Computed values

GaB12C2 (R-3m, no. 166), under uniaxial strain of -2.4% in the [0001] direction by GGA-PBEsol → ΔE vs. the undeformed cell 6.821 meV atom⁻¹, tension-positive uniaxial stress -11.46 GPa
CuMgSe2 (R3m, no. 160), under uniaxial strain of -1% in the [0001] direction by PET-OMat-S (machine-learned potential) → ΔE vs. the undeformed cell 0.365 meV atom⁻¹, tension-positive uniaxial stress -0.514 GPa
InAlAsP (Pmm2), +2% uniaxial strain along [100] by GGA-PBE → ΔE vs. the undeformed cell 2.800 meV atom⁻¹, tension-positive uniaxial stress 1.806 GPa
ordered Mg0.375Zn0.625O (P3m1, no. 156), under uniaxial strain of +1% in the [1-100] direction by SevenNet-0 (machine-learned potential) → ΔE vs. the undeformed cell 0.441 meV atom⁻¹, tension-positive uniaxial stress 1.156 GPa